Calculations on the V_Si–S_Si center in diamond cubic Si (charge +1, spin 1/2, about Cs symmetry, nucleus: Si with 3 Si at 2.36 to 2.48 Å, 3.66 Å from the atom with the most spin, mean of 2 alike) with PBEsol on HSE06 geometries yield a net spin within the atom's Voronoi cell of 0.035 electrons.
Calculations on F on C's site next to N on C's site in 4H-SiC [P63mc] (4H polytype, charge +1, spin 1/2, on the hexagonal site of C and the quasi-cubic site of C, about C1 symmetry, nucleus: Si with 3 C at 1.87 to 1.99 Å, 3.11 Å from the atom with the most spin) with HSE06 (remark: this charge is never the stable one) yield a net spin within the atom's Voronoi cell of 0.061 electrons, a site-projected net spin of s character (PAW sphere) of -0.005 electrons, an integrated p spin density inside the atomic PAW sphere of -0.003 electrons and a d contribution to the site's PAW-sphere spin magnetisation of 0.016 electrons.
Calculations on Ti_i in baddeleyite-type HfO2 (charge -1, spin 1/2, about C1 symmetry, nucleus: Ti with 6 O at 2.05 to 2.64 Å and 3 Hf at 2.51 to 2.79 Å, part of the defect and with the most spin) with PBEsol on HSE06 geometries yield a net spin within the atom's Voronoi cell of 0.450 electrons.
Calculations on Ge on Si's site next to interstitial O in alpha-quartz SiO2 [P3221] (charge +1, spin 1/2, about C1 symmetry, nucleus: Si with 4 O at 1.57 to 1.76 Å, 2.47 Å from the atom with the most spin) with r²SCAN on HSE06 geometries yield a net spin within the atom's Voronoi cell of -0.003 electrons.